First-principles data

HISS predicts that ordered HfBr$_{2.5}$Cl$_{0.5}$ in Amm2, orthorhombic has a calculated E$_{g}$ of 1.1 eV. DD-RSH-CAM predicts that Ag6TaNbS8 in P-4m2 has a calculated E$_{g}$ of 3.5 eV. CAM-B3LYP predicts that Cl$_{6}$Li$_{2}$MnPb in P$\bar{1}$, triclinic (120° spin spiral) has a calculated E$_{g}$ of 7.6 eV. HSE06 gives HfP$_{2}$Sb$_{2}$Zr$_{3}$ in P3m1, trigonal ((10$\bar{1}$0) in-plane biaxial strain of -1%) a calculated E$_{g}$ of 0.0 eV.